Computed values

the (100) AlHf2 surface in #140 (16.9 Å thick) was studied in BLYP, where its WF equals 2.6 eV.
A neutral vacant Hf site in NiHf4Si in #124 (supercell of 24 atoms) was studied in v2-sregTM, where its density of states within about 0.4 eV of the Fermi energy equals 0.939 states/eV per atom.
Within HSE06+D3(BJ), ScIBr in P21/m is found to have a density of states within about 0.4 eV of the Fermi energy of 0.495 states/eV per atom.
Sn substituting for Bi in Pt2BiTe3 in P-3m1 (1 in 6) was studied in PET-OMAD-S (machine-learned potential), where its substitution energy E_sub equals -0.2 eV.
In2Ag3LiBa2Ge2 in #25 was studied in PET-OMat-S (machine-learned potential), where its cell volume per atom equals 26 Å³/atom.
the (001) Sc2Se3 surface in #70 (11.4 Å thick) was studied in PET-MAD-S 1.6 (machine-learned potential), where its specific surface energy equals 0.5 J/m^2.
the (100) TiCs2Br5I surface in #107 (15.3 Å thick) was studied in LDA (remark: doubtful: it includes the strain energy of another functional's geometry), where its specific surface energy equals 0.1 J/m^2.
Within r²SCAN+SOC, Nb-site Hf (3-fold site) in GaNb3C2 in #194 (1 of 24 replaced) is found to have a density of states within about 0.4 eV of the Fermi energy of 0.304 states/eV per atom.
Nb-site Ta (site 2 of 3) in Nb7Ti in #139 (1 of 28 replaced) was studied in r²SCAN, where its cell length a equals 4.671 angstrom, its unit cell dimension c equals 13.13 angstrom, its average bond length at the dopant site (8 nearest neighbors) equals 2.853 angstrom and its relative variation of the volume per atom equals 0.022 %.
Within OFR2, the (101) RhRuZr4 surface in #123 (15.6 Å thick) is found to have a density of states within about 0.2 eV of the Fermi energy of 0.878 states/eV per atom.
Within r²SCAN+rVV10, Cu3Ni2Mg in #166 is found to have a cell volume per atom of 12 Å³/atom.
CaRuCoAs2 in I-4m2 was studied in HSE12s, where its density of states within about 0.2 eV of the Fermi energy equals 0.257 states/eV per atom.
Measurements on undoped SiC (24R, R3m) find a band gap of 2.73 eV. Within r²SCAN, Si-site Cu (site 5 of 8) in 24R-SiC (Cu doping level: 3.12%) (remark: doubtful: the moment doesn't fit the electron count, so bands are partly filled on this k-mesh) is found to have a calculated largest Eg near the Fermi energy of 0.727 eV and a calculated energy gap between occupied and unoccupied states of 0.000 eV.
Si-site In in Ga2PdLaSi in #5 (1 of 5 replaced) was studied in PET-OMat-S (machine-learned potential), where its substitution energy E_sub equals 0.5 eV.
the (100) NiPt5GeSi2 surface in #119 (7.8 Å thick) was studied in HISS, where its WF equals 5.1 eV.
Within r²SCAN, Pd-site Li in PdMn3Nb2 in #194 (1 of 6 replaced) is found to have a cell length a of 4.756 angstrom, a unit cell dimension c of 8.300 angstrom, an average bond length at the dopant site (12 nearest neighbors) of 2.640 angstrom and a relative variation of the volume per atom of -0.720 %.
CuK2Rb3As2 in #166 was studied in GGA-PBEsol, where its E_form equals -0.3 eV atom⁻¹.
Within HSE, the (010) surface of VCr5 in Cmmm (6.0 Å film) (remark: doubtful: it includes the strain energy of another functional's geometry) is found to have a specific surface energy of 3.9 J/m^2.
Within GGA-PBEsol, the (100) surface of HgSe in Pmmn (4.3 Å film) is found to have a mean nearest-neighbour (NN) spacing of 2.525 angstrom, a slab thickness between the outermost nuclei of 2.512 angstrom and a smallest interatomic separation of 2.513 angstrom.
A sheet of rhombohedral CrCl3 in R-3 (1 layer) was studied in rev-vdW-DF2, where its VBM depth below vacuum equals 6.8 eV.
Within r²SCAN, a neutral Ni self-interstitial in half-Heusler BiNiGd (relative to the pure elements, supercell of 24 atoms) (remark: doubtful: it includes the strain energy of another functional's geometry) is found to have an energy of formation of 1.7 eV.
Within HSE, the (100) NbScO4 surface in #12 (12.3 Å thick) is found to have a CBM depth below vacuum of 3.9 eV.
Within r²SCAN, the (010) RhLaGe surface in #12 (8.8 Å thick) is found to have a density of states within about 0.2 eV of the Fermi energy of 0.732 states/eV per atom.
VTiRb4F10 in #12 was studied in GGA-PBEsol, where its total magnetic moment per atom equals 0.2 μB per atom.